{"compound": "SnPtS2Se2", "space_group": "P3m1", "method": "HSE06@PBE", "calculated band gap [eV]": 1.06}
{"compound": "C", "space_group": "Cmcm", "method": "PBE0", "calculated band gap [eV]": 4.80, "experiment": "C (diamond, Fd-3m): band gap = 5.5 eV (300 K)"}
{"compound": "AlInN2", "space_group": "R-3m", "system": "ε = +2.25% along [0001], all other strain components zero", "method": "PBEsol", "calculated band gap [eV]": 1.82, "experiment": "Al0.5In0.5N (alloy, wurtzite, P63mc): optical gap = 2.56 eV (film, sputtered on sapphire, degenerate n-type 10^20-10^21 cm-3, Burstein-Moss shifted)"}
{"compound": "LaZnSbS", "space_group": "P4/nmm", "system": "-4.5% (100) biaxial strain", "method": "r2SCAN+rVV10", "calculated band gap [eV]": 0.00}
{"compound": "Nb3MoO6", "space_group": "R3", "method": "PBE", "calculated band gap [eV]": 0.00}
{"compound": "InSi2PO8", "space_group": "I-4m2", "method": "vdW-DF-C09", "calculated band gap [eV]": 0.00}
{"compound": "half-Heusler VFeSb", "method": "PBE", "calculated band gap [eV]": 0.35}
{"compound": "LaSc2F9", "space_group": "Cmmm", "method": "HSE03", "calculated band gap [eV]": 8.32}
{"compound": "Sc2MnAlO6", "space_group": "P4/mmm", "method": "LDA", "calculated band gap [eV]": 0.00}
{"compound": "Zr3Al3C5", "space_group": "P6_3/mmc", "method": "LAK", "calculated band gap [eV]": 0.00, "experiment": "band gap = 0 eV (metallic, no gap)"}
{"compound": "Ge3Sn3N8", "space_group": "R-3m", "method": "PBE0@PBE", "calculated band gap [eV]": 2.30}
{"compound": "Co2OS", "space_group": "R-3m", "system": "ferromagnetic", "method": "PBEsol", "calculated band gap [eV]": 0.00}